First-principles data

H interstitial near the amorphous ZrO2/amorphous Al2O3 interface (distance to interface 2 = 1.6 Å, in a-ZrO2, CN(O) = 1 at q = +1, CN(Zr) = 2 at q = -1) was studied in HSE06 hybrid DFT (remark: one site in one model; shallow levels aren't counted; its depth differs with its charge), where its energetically favored charge state with the Fermi level at the top of the valence band of amorphous ZrO2 equals 1 e and its charge state of lowest formation energy at the conduction band minimum of amorphous ZrO2 equals -1 e.
Within HSE06 hybrid DFT, missing O atom with 2 H atoms added, near the boundary of amorphous ZrO2 on amorphous SiO2 (at a depth of 0.3 Å in amorphous ZrO2 from interface 1) (remark: one site in one model; shallow levels aren't counted; the passivant doesn't stay bonded at the defect; a nearby site is lower; a lower state of another sort isn't counted) is found to have an energetically favored charge state with the Fermi level at the top of the valence band of amorphous ZrO2 of 4 e and a charge state of lowest formation energy at the conduction band minimum of amorphous ZrO2 of -2 e.